First-principles data

r2SCAN ΔSCF on r2SCAN+rVV10 geometries predicts that a B atom (in BCl2; bonded to 2 Cl, and to C of the surface) of reacted BCl3 (split into CH3BCl2 (with CH3 from the slab, with no bond to the surface) and Cl (on Si)) on (101) face of alpha-cristobalite SiO2 with 2.4 O-bound trimethylsilyl groups and 2.4 OH groups per square nanometre (at a coverage of 0.61/nm²) (remark: its lab check passed, but had no case like this; one of several forms of this termination; other products may be lower; less sure, as electrons probably drifted into a level that the hole pulls down) has a BE(B 1s) relative to E_vac of the surface prior to adsorption (single-line experimental calibration) of 197.33 eV. RPBE ΔSCF on r2SCAN+rVV10 geometries gives a B atom (bonded to 3 Cl, and to 3 W of the surface) of intact adsorbed BCl3 on bare (110)-oriented tungsten surface (at a coverage of 0.88/nm²) (remark: its lab check passed, but had no case like this; at best metastable, as a reacted form is lower) a B 1s BE (vs. EF, one-point calibration to experiment) of 192.05 eV. RPBE ΔSCF on r2SCAN+rVV10 geometries gives a B atom (bonded to 3 Cl, and to Ir of the surface) of intact adsorbed BCl3 on bare (111)-oriented iridium surface (at a coverage of 0.98/nm²) (remark: its lab check passed, but had no case like this; at best metastable, as a reacted form is lower) a B 1s BE (vs. EF, one-point calibration to experiment) of 191.11 eV. r2SCAN ΔSCF on r2SCAN+rVV10 geometries predicts that a B atom (in B2H6; bonded to 3 H, and to N of the surface) of reacted B2H6 (rearranged) on NH2/NH-terminated a-Si3N4 (4.3 NH2 nm⁻², 4.3 NH nm⁻²) (at a coverage of 0.86/nm²) (remark: its lab check passed, but had no case like this; one small patch, and a learned potential made the glass; the surface is metastable, as it has a lower form; other products may be lower) has a BE(B 1s) relative to E_vac of the surface prior to adsorption (single-line experimental calibration) of 193.35 eV. PBEsol ΔSCF on r2SCAN+rVV10 geometries gives a B atom (in B2H5; bonded to 3 H and B, and to Si and Co of the surface) of reacted B2H6 (split into B2H5 (on Co and Si) and H (on Co)) on bare CoSi2(111), ending in a Si-Co-Si trilayer (coverage 0.91 per nm²) (remark: its lab check passed, but had no case like this; other products may be lower) a B 1s BE (vs. EF, one-point calibration to experiment) of 189.92 eV. HSE06 ΔSCF on r2SCAN+rVV10 geometries gives a B atom (bonded to 3 H, and to 2 Si of the surface) of intact adsorbed BH3 on unpassivated silicon (100) in the p(2×2) tilted-dimer structure (at a coverage of 0.85/nm²) (remark: its lab check passed, but had no case like this; partly dissociated, with a bond stretched by over 18%) a BE(B 1s) relative to E_vac of the surface prior to adsorption (single-line experimental calibration) of 193.37 eV. HSE06 ΔSCF on r2SCAN+rVV10 geometries gives a B atom (bonded to 3 O) of gaseous triethoxyborane (B(OEt)3) (isolated-molecule calculation) a B 1s BE (vs. E_vac, one-point calibration to experiment) of 197.52 eV and a shift in B 1s core ionisation energy relative to boron attached to 3 Cl in BCl3 gas of -2.46 eV. RPBE ΔSCF on r2SCAN+rVV10 geometries gives a B atom (bonded to 3 F, and to N of the surface) of intact adsorbed BF3 on bare TiN(100) (coverage 0.86 per nm²) (remark: its lab check passed, but had no case like this) a B 1s BE (vs. EF, one-point calibration to experiment) of 194.38 eV. r2SCAN ΔSCF on r2SCAN+rVV10 geometries gives a B atom (bonded to 3 Cl, and to O of the surface) of intact adsorbed BCl3 on amorphous InGaZnO4 bearing 6.9 OH groups per square nanometer (at a coverage of 0.86/nm²) (remark: its lab check passed, but had no case like this; one small patch, and a learned potential made the glass; the surface is metastable, as it has a lower form; a bond of the surface opens) a BE(B 1s) relative to E_vac of the surface prior to adsorption (single-line experimental calibration) of 197.50 eV. RPBE ΔSCF on r2SCAN+rVV10 geometries gives a B atom (bonded to H and 2 N; one of 3 alike) of gaseous borazine (isolated-molecule calculation) a B 1s BE (vs. E_vac, one-point calibration to experiment) of 196.30 eV and a shift in B 1s core ionisation energy relative to boron attached to 3 Cl in BCl3 gas of -3.68 eV. RPBE ΔSCF on r2SCAN+rVV10 geometries gives a B atom (in B2H5; bonded to 3 H and B, and to 2 Ru of the surface; one of 2 alike) of reacted B2H6 (split into B2H5 (on Ru) and H (on Ru)) on Ru(0001) with a quarter monolayer of atomic oxygen adsorbed at hcp hollows in a (2×2) arrangement (at a coverage of 0.99/nm²) (remark: its lab check passed, but had no case like this; other products may be lower) a B 1s BE (vs. EF, one-point calibration to experiment) of 189.08 eV. PBEsol ΔSCF on r2SCAN+rVV10 geometries gives a B atom (in B2H6; bonded to 4 H) of reacted B2H6 (rearranged) on hydroxylated (-111) surface of monoclinic HfO2 with 2.3 terminal and 2.3 bridging OH groups per nm² (at a coverage of 0.76/nm²) (remark: its lab check passed, but had no case like this; other products may be lower) a BE(B 1s) relative to E_vac of the surface prior to adsorption (single-line experimental calibration) of 193.99 eV. RPBE ΔSCF on r2SCAN+rVV10 geometries gives a B atom (bonded to 3 C) of gaseous trimethylborane (BMe3) (isolated-molecule calculation) a B 1s BE (vs. E_vac, one-point calibration to experiment) of 196.17 eV and a shift in B 1s core ionisation energy relative to boron attached to 3 Cl in BCl3 gas of -3.81 eV. r2SCAN ΔSCF on r2SCAN+rVV10 geometries predicts that a B atom (in BH2; bonded to 2 H, and to 4 Mo of the surface) of the adsorbed product of the step BH3 → BH2* + H* on bare Mo(110) (coverage 0.89 per nm²) (remark: its lab check passed, but had no case like this; the product may have lower forms) has a B 1s BE (vs. EF, one-point calibration to experiment) of 188.09 eV. PBEsol ΔSCF on r2SCAN+rVV10 geometries predicts that a B atom (in B2H6; bonded to 3 H, and to O of the surface) of reacted B2H6 (rearranged) on hydroxylated (-111) face of monoclinic-phase ZrO2 bearing 4.5 bridging OH groups per square nanometer (at a coverage of 0.75/nm²) (remark: its lab check passed, but had no case like this; other products may be lower) has a BE(B 1s) relative to E_vac of the surface prior to adsorption (single-line experimental calibration) of 195.30 eV. r2SCAN ΔSCF on r2SCAN+rVV10 geometries gives a B atom (bonded to 3 F, and to O of the surface) of intact adsorbed BF3 on hydroxylated α-Al2O3(0001) surface with 15.3 bridging OH groups per nm² (at a coverage of 0.73/nm²) (remark: its lab check passed, but had no case like this) a BE(B 1s) relative to E_vac of the surface prior to adsorption (single-line experimental calibration) of 198.78 eV. RPBE ΔSCF on r2SCAN+rVV10 geometries predicts that a B atom (bonded to 2 Cl, and to 2 Cu of the surface) of intact adsorbed BCl2 on bare (111)-oriented copper surface (at a coverage of 1.14/nm²) (remark: its lab check passed, but had no case like this) has a B 1s BE (vs. EF, one-point calibration to experiment) of 190.49 eV. PBEsol ΔSCF on r2SCAN+rVV10 geometries predicts that a B atom (in BCl2; bonded to 2 Cl, and to 2 Rh of the surface) of reacted BCl3 (split into BCl2 (on Rh) and Cl (on Rh)) on bare (111)-oriented rhodium surface (at a coverage of 1.01/nm²) (remark: its lab check passed, but had no case like this; other products may be lower) has a B 1s BE (vs. EF, one-point calibration to experiment) of 190.21 eV.